Calculated properties

formula & case & method & remark & estimated kinetic energy remaining in the outward motion of Al once free of the surface, given a recoil of 8.335 eV [eV] \\
\hline
(110) surface of aluminum, initially bare, with 2.2 oxygen atoms added per square nanometer & recoil ejection of Al from the surface, outward kick perpendicular to the surface on the Al atom (6 Al-Al plus 2 Al-O surface bonds, 1.29 Å below the top atom), 0.90 nm² supercell at 0 K & r2SCAN molecular dynamics & not checked against measurements & 0.04 \\